bare Ru(0001), reaction BuCHCH2 → C6H11* + H* (by C-H scission; BuCHCH2 = 1-hexene), 1.01 nm² cell, gas at 10 Pa
functional: transition-state theory on rev-vdW-DF2//r2SCAN+rVV10
remark: this method missed its lab check on sticking probabilities
Arrhenius activation energy of the reaction from the adsorbed state at 250 °C: 0.16 eV
common logarithm of the forward reaction rate coefficient (per second, from the adsorbed state) at 250 °C: 11.8
log k_b (base 10, backward reaction, s⁻¹) at 250 °C: 7.1
log10 of the reactive sticking coefficient at 250 °C: 0.0